Computed values

Task: estimate the r²SCAN + SOC result for conduction electrons in AlTe (aluminum monotelluride) (space group P6$_3$/mmc) (remark: The undoped crystal's own electrons and holes change the coefficient by 10 μV/K or more up to 10¹⁸ per cm³ at 900 K, and the second set's often at heavier doping and lower temperature too. Those values hang on the gap, and on giving electrons and holes the same relaxation time. r2SCAN usually makes a gap too narrow. HSE06 gives these bands a gap of 1.38 eV).
Answer: max. power factor/τ (T = 300 K) 20 ×10¹⁰ W/(m K² s), max. power factor/τ (T = 600 K) 47 ×10¹⁰ W/(m K² s) and max. power factor/τ (T = 900 K) 73 ×10¹⁰ W/(m K² s)